Simulation summary

low-density amorphous InGaZnO$_{4}$ (4.75 g/cm³), Ga atom (bonded to 5 O; 2.51 Å from the defect) at interstitial H (charge +1; as a hydroxyl; nearest metals Ga at 2.5 Å, In at 2.8 Å, In at 2.9 Å, In at 3.0 Å and In at 3.0 Å) | LAK on r2SCAN geometries (remark: such values missed their lab check; a learned potential made the glass; includes a lasting rearrangement of the glass) | ⁷¹Ga C_Q: -11.1 MHz